Computed values

With GGA-PBEsol, we obtain for Mg2Cd3Se2Te3(0 1 0) surface in Imm2 (8.9 Å film) an electron affinity of 4.03 eV.

With r²SCAN, we obtain for the (100) surface of Sr2GeAsSb in P-1 (13.5 Å film) an electron affinity of 2.96 eV.

With HSE, we obtain for Lu2TiO5(0 0 1) surface in Cmcm (5.1 Å film) an electron affinity of 1.31 eV.

With HSEsol, we obtain for Cd3SSe2(10-10) surface in P63mc (11.0 Å film) an electron affinity of 4.31 eV.

Calculations on SrIn2I4(0 0 1) surface in C2/m (16.4 Å film) with r²SCAN-L yield an electron affinity of 2.79 eV.

With HISS, we obtain for the (001) surface of CsHg2GaSe4 in I222 (13.7 Å film) an electron affinity of 3.56 eV.

With HSE, we obtain for Nb2IrSi2(1 0 0) surface in P4/mbm (12.2 Å film) (remark: doubtful) an electron affinity of 4.21 eV.

Calculations on Ca3SnSe4(1 1 0) surface in P4/mmm (14.7 Å film) with HSE yield an electron affinity of 2.91 eV.

With GGA-PBEsol, we obtain for Ca2GeS4(0 0 1) surface in Fddd (11.3 Å film) an electron affinity of 4.07 eV.

Calculations on a 2D form of Hf2Pt3S7Se3 with HISS+SOC (remark: doubtful) yield an electron affinity of 4.43 eV.

Calculations on Cu2ZrS3(0 0 1) surface in C2/m (6.4 Å film) with r²SCAN+rVV10 yield an electron affinity of 4.04 eV.

Calculations on a slab model of the (110) surface of CaCuBi (about 9 Å thick, with Mg for the outermost Ca) with GGA-PBEsol yield an electron affinity of 3.92 eV.

Calculations on CsPbTlBr6(11-20) surface in P312 (11.3 Å film) with HSEsol+SOC yield an electron affinity of 4.62 eV.

With LDA, we obtain for a (11-20) film of KNaGe2As2 (about 8 Å thick) an electron affinity of 2.69 eV.

With TM, we obtain for the (11-20) surface of ZnAlSbTe in R3m (6.5 Å film) an electron affinity of 4.49 eV.

With SOGGA, we obtain for SrSbS2I(1 1 0) surface in P21/m (12.6 Å film) an electron affinity of 3.96 eV.

Calculations on FrRb2Br3(10-10) surface in P-3m1 (17.1 Å film) with r²SCAN yield an electron affinity of 1.37 eV.

Calculations on a neutral F vacancy (site 1 of 3) in a sheet of MgSb2F8 (33-atom cell) with r²SCAN+D3(BJ)-ATM (remark: doubtful) yield an electron affinity of 2.69 eV.

With HISS, we obtain for a 2D form of V2Se3 (remark: doubtful: the k-points may have missed a band edge, or a crossing of bands) an electron affinity of 5.34 eV.

With TM, we obtain for a 2D form of Sb2STe2 in R-3m (2 layers) an electron affinity of 4.23 eV.

Calculations on Cd3O2S(0 1 0) surface in Cc (17.0 Å film) with HSEsol yield an electron affinity of 5.16 eV.

Calculations on BaMgSi(0 1 0) surface in Pnma (7.1 Å film) with r²SCAN yield an electron affinity of 2.59 eV.

Calculations on FrCdP(1 0 0) surface in P4/nmm (20.2 Å film) with GGA-PBEsol yield an electron affinity of 2.73 eV.

Calculations on CdZn2SSe2(1 0 0) surface in I-4m2 (10.0 Å film) with HSE yield an electron affinity of 3.74 eV.

Calculations on CsCaInBr6(11-20) surface in P312 (14.4 Å film) with mBEEF yield an electron affinity of 4.29 eV.

With r²SCAN, we obtain for Zr2N2O(1 0 1) surface in I4/mmm (3.8 Å film) an electron affinity of 1.96 eV.

Calculations on Ga2AlB2As5(0 1 0) surface in Cm (7.4 Å film) with GGA-PBEsol yield an electron affinity of 4.33 eV.

With GGA-PBEsol, we obtain for Na2ThAs2(10-11) surface in P-3m1 (17.2 Å film) an electron affinity of 4.22 eV.

With HSE06+D3(BJ), we obtain for a sheet of Sn4PtS5Se5 in Cm (2 layers) (remark: doubtful) an electron affinity of 4.86 eV.

Calculations on the (010) surface of Cu2HgSiSeTe3 in Cm (4.3 Å film) with HSE (remark: doubtful: the cells may differ in a second way, such as a distortion that only some of them made, so their differences needn't come from the stated change) yield an electron affinity of 3.91 eV.

Calculations on CsClF6(11-20) surface in R-3m (14.3 Å film) with HSE yield an electron affinity of 4.45 eV.

Calculations on Pb6STe5(10-10) surface in P-3m1 (7.8 Å film) with optPBE-vdW yield an electron affinity of 4.36 eV.